First-principles data

## nitrogen on the oxygen site near the interface of a-HfO2 on a-InGaZn4O7, 1.9 Å into the amorphous InGaZn4O7 from interface 2, at a site bonded to 1 Ga + 1 In + 2 Zn
HSE06 hybrid DFT results
remark: one site in one model
net spin moment (charge state 0): 1 μB
length of the N atom's shortest bond, to Ga (charge state 0): 1.895 Å
intrinsic atomic orbital (IAO) charge of the N atom (charge state 0): -0.82 e
largest Hirshfeld spin of one atom, on N (charge state 0): 0.80 μB

## an O vacancy near the interface of SiO2 on Si0.75Ge0.25(001) strained to Si, 0.4 Å into the amorphous SiO2 from interface 1, at a site bonded to 2 Si
HSE06 hybrid DFT results
remark: one site in one model
net spin moment (charge state +1): 1 μB
shortest distance across the vacancy, Si-Si (charge state +1): 4.66 Å
largest Hirshfeld spin of one atom, on Si (charge state +1): 0.56 μB

## As vacancy with added S near the interface of Al2O3 on cation-terminated In0.5Ga0.5As(001), 2.0 Å into the In0.5Ga0.5As from interface 1, the upper cation-terminated (001) face of In0.5Ga0.5As against Al2O3
HSE06 hybrid DFT results
remark: one site in one model
net spin moment (charge state -1): 0.00 μB
length of the S atom's shortest bond, to Ga (charge state -1): 2.387 Å
intrinsic atomic orbital (IAO) charge of the S atom (charge state -1): -0.26 e

## one HF molecule on free-standing graphene with a trivacancy, in its physisorption well
rev-vdW-DF2 on r2SCAN+rVV10 geometries results
remark: the molecule can also react with the sheet
net spin moment: 1 μB

## O vacancy near the interface of HfO2/SiO2 on Si(001) (model 2), 2.0 Å into the amorphous HfO2 from interface 3, the second interface of SiO2 with HfO2, at a site bonded to 3 Hf
HSE06 hybrid DFT results
remark: one site in one model; the defect moves or rebonds away from this site
net spin moment (charge state +2): 0.00 μB
shortest distance across the vacancy, Hf-Hf (charge state +2): 3.22 Å

## an extra W atom in hydrogenated amorphous silicon carbide (SiC:H) with 42% H, charge 0, mean over cells' lowest sites
r2SCAN meta-GGA results
remark: the glass is a bond-switching model
net spin moment: 0.0 μB

## Ga vacancy with added 2 H near the interface of pseudomorphic Al0.25Ga0.75N on GaN(0001), 4.2 Å into the Al0.25Ga0.75N from interface 1, the Ga face, (0001), of GaN against Al0.25Ga0.75N
HSE06 hybrid DFT results
remark: one site in one model
net spin moment (charge state -1): 0.00 μB

## C dangling bond (backed by three Si, a C adatom over a second-layer C) with added NH2 near the interface of SiO2 on the polar faces of 4H-SiC, 0.4 Å into the amorphous SiO2 from interface 1, the Si face, (0001), of 4H-SiC against SiO2
HSE06 hybrid DFT results
remark: one site in one model; the passivant also bonds to other atoms; the defect moves or rebonds away from this site
net spin moment (charge state +2): 0.00 μB